formula; symmetry; case; theory; remark; result
anatase TiO2; I41/amd; Co on Ti's site, net spin 4 μB at charge -1 and 3 μB at charge -2; DD-r2SCAN; -; "configuration-coordinate difference ΔQ between the q = -1 and q = -2 equilibrium geometries 1.37 amu^½ Å; largest atomic displacement between the -1 and -2 charge states 0.14 Å"
ZnO (zinc oxide); -; N interstitial defect, charge 0, spin 1/2, about Cs symmetry, nucleus: O with 4 Zn at 1.95 to 1.99 Å, 3.75 Å from the atom with the most spin, mean of 2 alike; r2SCAN on HSE06 geometries; -; "nuclear quadrupole coupling constant of ¹⁷O 1.26 MHz; integrated spin magnetization in the atom's Voronoi volume 0.006 electrons"
2H-tungsten diselenide; -; pair made of a Cl atom occupying a Se lattice site and a H interstitial defect, 2H polytype, at the measured lattice, charge 0, Cs symmetry, local vibrational mode: the 2nd highest of 3, a bend or wag of H across its bonds to W and Cl; r²SCAN; -; "fraction of the mode's kinetic energy localized on the defect's H atom 0.98; vibration angle of the defect's H atom with respect to the c-axis 45 deg"
Ru; P63/mmc; free-standing 2.99 nm thick (0001) film, 14 atomic layers, with 7.9 F atoms/nm² adsorbed in an ordered layer on the top face; PBEsol on rescaled r2SCAN geometries; -; density of states at the Fermi energy per conductor atom 0.917 states/(eV atom)
amorphous Ga-Zn oxide (Ga:Zn = 1:5); -; "13 non-hydroxyl O atoms (those within 4 Å of the defect) at interstitial H (charge +1; as a hydroxyl; nearest metals Zn at 2.3 Å, Zn at 2.4 Å, Zn at 2.4 Å, Ga at 2.6 Å and Zn at 3.1 Å)"; r²SCAN; "not checked against measurements; a learned potential made the glass; includes a lasting rearrangement of the glass; without the cell's charged background, about 0.2 eV higher per unit of positive charge"; average initial-state O 1s BE shift vs. the same atoms in the defect-free cell 0.21 eV
amorphous InGaZnO4 (cooled at 3 K/ps); -; "H atom (neighbours Zn at 1.57 Å (which has 3 O), Zn at 1.80 Å (3 O); nearest O at 2.19 and 2.84 Å) at an O vacancy holding one H (charge 0; as H on metal; the missing O was bonded to 2 In and 1 Zn; nearest metals In at 1.9 Å, In at 2.1 Å, Zn at 2.1 Å, Ga at 3.3 Å and Zn at 3.4 Å)"; HSE06 on r2SCAN geometries; "a learned potential made the glass; it may ionize in a larger cell; this form is never the stable one in HSE06"; s-channel spin population in the atom's projector augmented-wave sphere 0.018 electrons
Pt (platinum); Fm-3m, no. 225; V replacing Pt at the coherent twin interface with (111) twin plane; RPBE on r2SCAN geometries; "not checked against measurements; the reference site may not be converged; this method finds another magnetic state"; "E_seg at the site nearest the fault plane, negative for binding -0.018 eV; minimum segregation energy among sites near the fault, negative if attractive -0.028 eV"
vapor-phase conversion of MoOCl3 and Zn(C2H5)2 into MoO(C2H5)Cl2 and Zn(C2H5)Cl by exchange of ligands; -; -; ωB97M-V//ωB97X-D3(BJ); "not checked against measurements; a lower saddle may exist"; enthalpic barrier at 298 K from infinitely separated reactants along the doublet reaction path -18.3 kJ/mol